First-principles data

Q: What does PET-OMAD-S (machine-learned potential) give for K2HgSnTe4 (space group I-42m)?
A: The bulk modulus K is 19 GPa.

Q: What does BLYP give for LaZn (space group Pm-3m) (on the lattice of LuZn)?
A: The density of electronic states g(E) within roughly 0.2 eV on either side of the Fermi level is 0.870 states/eV per atom and the Fermi-surface average of vF is 5.491 10⁵ m/s.